Simulation summary

[DFT (PBE)] MgSc2V2Cd (space group Cmmm), +0.8% biaxial strain in the (001) plane: electronic density of states near the Fermi level (within about 0.2 eV) = 0.692 states/eV per atom, energy difference ΔE with respect to the unstrained lattice = 0.421 meV per atom, ⟨σ∥⟩ (tension positive) = 0.561 GPa
[MACE-MPA-0 (machine-learned potential)] HfTi2Ta2N5 (space group R3m): heat of formation = -1.5 eV/atom